DFT results

1. orthorhombic BaCaIrAgN (space group Imma): r2SCAN largest Ag–ligand distance in the first coordination shell 3.314 Å